Simulation summary

With PBEsol, we obtain for a (100) surface slab of Lu2Pd2In (about 8 Å thick (on the ordered crystal's own axes), with Hf for the outermost Lu) an average nearest-neighbor distance of 2.757 Å, a thickness between the outermost atoms of 5.910 Å and a minimum distance d_min from a substitution site to any atom in the rest of the slab of 2.643 Å.